Simulation summary

Compound, System, Method, Remark, Result
"(0001) surface of α-Al2O3, hydroxylated with 15.3 bridging OH per nm²", "reaction O-H* + (O)2SiH2* → (O)3SiH* + H2 (later ligand exchange; following O-H* + SiH2Cl2 → O-SiH2Cl* + HCl and then O-H* + O-SiH2Cl* → (O)2SiH2* + HCl; the grafted Si is bonded to two O of the surface), periodic cell with a 1.37 nm² cross section", r2SCAN+rVV10, this method missed its lab check on barriers, "Ea 1.33 eV; activation barrier for the reverse reaction, starting from the adsorbed products 1.63 eV"
α-cristobalite SiO2(101) with 4.9 single silanols per nm², "reaction O-SiH3* + MeNH2 → O-SiH2(NHMe)* + H2 (co-reactant's ligand exchange; following O-H* + SiH3(NiPr2) → O-SiH3* + HNiPr2; the grafted Si is bonded to one O of the surface), 1.63 nm² cell", HSE06-D3(BJ)//r2SCAN+rVV10 with a ωB97M-V cluster correction, r2SCAN+rVV10 missed its lab check on barriers; a higher saddle may lie on the way, "activation energy Ea measured from the adsorbed state 1.50 eV; transition-state energy relative to the separated reactants 0.63 eV; activation barrier for the reverse reaction, starting from the adsorbed products 1.48 eV"
bare anatase TiO2(001), "etch step COF2(g) → COF (on 1 O and 1 Ti) + F (on 1 Ti) (COF2 breaking its C-F bond), 1.28 nm² cell", r2SCAN+rVV10, "not checked against measurements; a barrierless path may exist; a higher saddle may lie on the way; the path starts from an adduct; the saddle covers only a later part of the step; the surface is metastable, as it has a lower form", Ea from the adsorbed state 0.46 eV; transition-state energy relative to the separated reactants -2.06 eV
"Si(111), with one OH on each top Si atom", "etch step (*Si)3Si(OH) + HCl(g) → (*Si)2SiCl(OH) + *SiH (HCl breaking the Si-Si back bond), 1.15 nm² cell", RPBE//r2SCAN+rVV10, r2SCAN+rVV10 missed its lab check on barriers; a higher saddle may lie on the way; a lower path may exist; the saddle covers only a later part of the step, Ea (from the adsorbed state) 1.64 eV; transition-state energy relative to the separated reactants 1.60 eV
fluorine-terminated Ge(001)-2×1 surface, "reaction H2(g) + F* → H* + HF(g) (exchange with a surface group; the two bonds swap partners) at a surface Ge atom, 2.56 nm² slab cell", HSE06-D3(BJ)//r2SCAN+rVV10, not checked against measurements, "Ea from the adsorbed state 1.54 eV; transition-state energy relative to the separated reactants 1.44 eV; Ea,rev (from adsorbed products) 1.94 eV; max(Ej − Ei) over all states i and later states j of the reaction path, including the desorbed state 1.54 eV"
"bare cubic TaN(100), distorted", "etch step O2(g) → 2 O (each on 1 Ta) (O2 breaking its O-O bond), 1.54 nm² cell", r2SCAN+rVV10, not checked against measurements; no saddle was found; the barrier from the intact adsorbed state is unknown; the ideal slab's distortion is peculiar to this cell, ΔE‡ relative to the initial state 0.00 eV
a-Si3N4 surface at coverages of 4.3 nm⁻² for NH2 and 4.3 nm⁻² for NH, "etch step (*N)Si(OH)3 + H2O(g) → *NH + Si(OH)4(g) (H2O breaking the last Si-N back bond, with a neighbouring group of the surface as the proton's relay; once the site has reacted with 2 H2O), four-coordinate Si site, Si-O = 1.62/1.64/1.64 Å and Si-N = 1.75 Å in the initial state, 1.75 Å bond dissociates, 1.16 nm² periodic cell", HSE06-D3(BJ)//r2SCAN+rVV10, "r2SCAN+rVV10 missed its lab check on barriers; its edge-sharing tetrahedra may be unusually reactive; one patch of a glass that a learned potential made; one site of one small amorphous model; the surface is metastable, as it has a lower form", "Ea (from the adsorbed state) 1.45 eV; transition-state energy relative to the separated reactants 0.88 eV; Ea,rev (from adsorbed products) 1.73 eV; max(E_later − E_earlier) over all pairs of states on the reaction pathway, desorption included 1.45 eV"
otherwise uncovered (110) surface of AlSb, "reaction H* + H* → H2(g) (recombinative desorption) at two bonded surface atoms (Al-H and Sb-H), 1.61 nm² slab cell", rev-vdW-DF2//r2SCAN+rVV10, r2SCAN+rVV10 missed its lab check on barriers, "Ea 0.91 eV; Ea,rev (from adsorbed products) 0.97 eV"
"hexagonal La2O3, clean (0001) surface", "etch step COF2(g) → COF (on 1 La and 1 O) + F (on 3 La), with the surface's La-O formed (COF2 breaking its C-F bond), periodic slab with a lateral area of 1.20 nm²", r2SCAN+rVV10, not checked against measurements; the path starts from an adduct; the saddle covers only a later part of the step, Ea (from the adsorbed state) 0.06 eV; transition-state energy relative to the separated reactants -1.95 eV
unpassivated monoclinic ZrO2(-111) surface, "reaction WF5* → WF4* + F* (further dissociation; following WF6 → WF5* + F*; the grafted W is bonded to two O of the surface), 1.33 nm² slab cell", rev-vdW-DF2//r2SCAN+rVV10, not checked against measurements, Ea 0.42 eV; activation energy of the reverse reaction 0.51 eV
HfF4(100), "ligand transfer F* + Zn(C2H5)2 → C2H5* + ZnF(C2H5), which hands C2H5 to a top Hf atom (originally bonded to 6 F), 1.52 nm² cell", HSE06-D3(BJ)//r2SCAN+rVV10, r2SCAN+rVV10 missed its lab check on barriers; a higher saddle may lie on the way; the barrier may be largely the molecule's release from another site, Ea from the adsorbed state 0.17 eV; transition-state energy relative to the separated reactants -0.62 eV; reverse activation barrier relative to the adsorbed products 0.41 eV; largest cumulative energy rise from any state to a later one on the reaction and desorption pathway 1.89 eV
clean MgO(100) slab, "ligand transfer O* + PF5 → O-PF4* + F*, which hands F to a top Mg atom (originally bonded to 5 O), lateral cell area of 1.41 nm²", rev-vdW-DF2//r2SCAN+rVV10, not checked against measurements; a higher saddle may lie on the way; a lower path may exist; the saddle covers only part of the step; the saddle may be that of another motion, Ea from the adsorbed state 2.27 eV; transition-state energy relative to the separated reactants -0.20 eV
hydroxylated rutile SnO2(110) with 4.7 on-top OH and 4.7 bridging OH per square nanometre, "reaction O-H* + InEt3 → O-InEt2* + C2H6 (first ligand exchange), 1.29 nm² slab cell", rev-vdW-DF2//r2SCAN+rVV10, "r2SCAN+rVV10 missed its lab check on barriers; a lower path may exist; charge probably enters the slab's conduction band, so it's sensitive to the k-mesh and method; other bonds change too; sensitive to the slab's thickness", "Ea from the adsorbed state 0.41 eV; max(Ej − Ei) over all states i and later states j of the reaction path, including the desorbed state 0.41 eV"
"WO3(001) (monoclinic phase, bare surface)", "ligand transfer O* + Hacac → O-H* + acac*, which hands acac to a top W atom (originally bonded to 5 O), lateral cell area of 1.08 nm²", RPBE//r2SCAN+rVV10, not checked against measurements; a higher saddle may lie on the way; a lower path may exist; its electronic state is in doubt; the saddle covers only part of the step; the saddle may be that of another motion, Ea from the adsorbed state 4.02 eV; transition-state energy relative to the separated reactants 4.15 eV; max_(i<j) (Ej − Ei) along the reaction path 4.15 eV
Cl-passivated Si(001)-(2×1) with one P atom immediately below the reaction site, "reaction SiCl2(g) + Cl* → SiCl3* (insertion in a surface bond) at a surface Si atom, 2.36 nm² slab cell", rev-vdW-DF2//r2SCAN+rVV10, not checked against measurements, "Ea, largest rise from a local minimum to a saddle point 0.25 eV; transition-state energy relative to the separated reactants -0.01 eV; activation energy of the reverse step, largest rise from a minimum to a saddle 1.17 eV"
otherwise uncovered (110) surface of InAs, "reaction PH2* → PH* + H* (decomposition of an adsorbed fragment; the group's H moves to a surface As atom that is three or more bonds from its site) at two bonded surface atoms (In-PH2 and As-H), 1.57 nm² slab cell", rev-vdW-DF2//r2SCAN+rVV10, r2SCAN+rVV10 missed its lab check on barriers; the surface rearranged as it relaxed, Ea 1.34 eV; activation energy of the reverse reaction 0.25 eV
clean RuO2(110) slab, "etch step *OH + *OH → *O + H2O(g) (H2O forming from OH and a neighbouring OH; once the site has reacted with 2 HF), lateral cell area of 1.18 nm²", RPBE//r2SCAN+rVV10, not checked against measurements; its electronic state is in doubt; r2SCAN+rVV10's magnetism here may be an artefact; the initial surface may have a lower form, Ea 1.82 eV
bare Al(111), "reaction Ti(NMe2)3* → Ti(NMe2)2* + NMe2* (further dissociation; following Ti(NMe2)4 → Ti(NMe2)3* + NMe2*; the grafted Ti is bonded to three Al of the surface), 1.10 nm² cell", r2SCAN+rVV10, not checked against measurements; a structure isn't fully relaxed, Ea 0.86 eV; activation energy of the reverse reaction 0.05 eV
Ru(10-10) with 1.1 F per nm² on its terrace, "etch step *Ru + *F → RuF(g) (the Ru is an adatom, and takes F from the terrace), 0.92 nm² cell", r2SCAN+rVV10, not checked against measurements; its electronic state is in doubt; r2SCAN+rVV10's magnetism here may be an artefact; the saddle may be that of another motion, Ea 0.21 eV; reverse activation barrier relative to the adsorbed products 0.16 eV
amorphous silicon oxycarbide with 9% C and no H (modelled as Si42C10O64), "reaction Si-C + H2S → Si-SH + H-C of one molecule with one Si-C bond, at the bond with the lowest transition state found", rev-vdW-DF2 on r2SCAN+rVV10 geometries, "barely checked against measurements; the glass is a bond-switching model; probably about 0.2 eV too low, to judge by coupled cluster on molecules", activation barrier ΔE‡ referenced to the molecule's most stable precursor state at the bond 1.91 eV
Si0.5Ge0.5(100)-2×1 with one Cl saturating the dangling bond of each dimer atom, "etch step (*Ge)2SiCl2 + H(g) → (*Ge)SiHCl2 + *Ge• (H• breaking the Si-Ge back bond, from the Si side; once the site has reacted with 1 Cl2), starting coordination of one Si at the site: 2 Cl at 2.03, 2.09 Å + 2 Ge at 2.37, 2.43 Å, scissile bond 2.43 Å, A_cell = 1.22 nm²", rev-vdW-DF2//r2SCAN+rVV10, "r2SCAN+rVV10 missed its lab check on barriers; a lower path may exist; for an etchant aimed at that atom, though a free one may go elsewhere; includes the strain of a crowded layer; one random arrangement of the alloy; semilocal DFT tends to lower or remove radicals' barriers; the saddle may be that of another motion", "Ea (from the adsorbed state) 0.04 eV; transition-state energy relative to the separated reactants -0.03 eV; reverse barrier height 1.65 eV; effective activation energy Ea,eff (greatest rise from any state to any later state) 0.04 eV"
H-covered 4H-SiC(11-20), "reaction SiH2Cl2(g) + H* → SiH2Cl* + HCl(g) (exchange with a surface group; the molecule's Si atom gives one of its own H atoms to the leaving group, and takes the surface's) at a surface Si atom, 1.07 nm² cell", HSE06-D3(BJ)//r2SCAN+rVV10, not checked against measurements; a lower path may exist, "activation energy Ea measured from the adsorbed state 2.57 eV; transition-state energy relative to the separated reactants 2.16 eV; activation barrier for the reverse reaction, starting from the adsorbed products 1.78 eV; overall barrier Eb (biggest climb from any state to a downstream state, up to and including desorption) 2.57 eV"
otherwise H-covered Ge(001)-2×1, "reaction H* + Br* → HBr(g) (recombinative desorption) at the two atoms of one dimer (Ge-H and Sn-Br), 2.56 nm² cell", RPBE//r2SCAN+rVV10, r2SCAN+rVV10 missed its lab check on barriers; no saddle was found, Ea 1.47 eV
clean (110) InP, "reaction H2O(g) → OH* + H* (dissociative adsorption; OH goes to the In atom and H to the P atom) at two bonded surface atoms (bare In and bare P), periodic cell with a 1.47 nm² cross section", rev-vdW-DF2//r2SCAN+rVV10, r2SCAN+rVV10 missed its lab check on barriers, "activation energy Ea measured from the adsorbed state 1.27 eV; transition-state energy relative to the separated reactants 0.42 eV; Eb,rev from an intermediate state 0.13 eV"
"surface-fluorinated β-Ga2O3(010), 11.6 F nm⁻²", "ligand transfer F* + PCl3 → Cl* + PFCl2, which hands Cl to a top Ga atom (originally bonded to 3 F and 2 O), lateral cell area of 1.37 nm²", RPBE//r2SCAN+rVV10, "r2SCAN+rVV10 missed its lab check on barriers; the surface is metastable, as it has a lower form", Ea from the adsorbed state 0.79 eV; transition-state energy relative to the separated reactants 1.06 eV; reverse activation barrier relative to the adsorbed products 0.97 eV